Simulation summary

crystal	symmetry	system	functional	result
PbCaZr2O6	I-42m	-	r2SCAN	formation energy per atom -3.2 eV per atom
indium mononitride (11-20) surface	-	film 3.5 angstroms in thickness	PET-OMat-S (machine-learned potential)	surface energy σ 1.1 J/m^2
WMn (0 1 0) surface	Cmmm	film 8.6 angstroms in thickness	PBEsol	surface energy σ 3.2 J/m^2
ecandrewsite (zinc metatitanate)	-	-	PET-OMat-S (machine-learned potential)	V/N 11 A^3/atom